Formula; Symmetry; Method; Volume [Å³ per atom]
AlTaGe; I4mm, #107; SCAN; 16.0